Se-substituted ZnO (P63mc, O-site dopant fraction 2.78%, dopant concentration 1.2×10²¹ cm⁻³), periodically doped with neutral impurities, r2SCAN cell parameters from before doping, excluding SOC | HSE06 on r²SCAN geometries (remark: not checked against measurements; the valence band edge is ill-defined) | theoretical mean energy of the Se p level in the gap (above the valence band edge) 0.20 eV | theoretical bottom of the Se p level in the gap (above the valence band edge) -0.02 eV | theoretical top of the Se p level in the gap (above the valence band edge) 0.45 eV | electron occupancy of the Se p-derived defect level in the gap 100 % | share on Se of the Se p level in the gap 32 %